{"compound": "orthorhombic K2Zr11NbTe8(001) surface", "space_group": "Amm2", "method": "DFT (r2SCAN)", "surface energy [J/m²]": 0.07}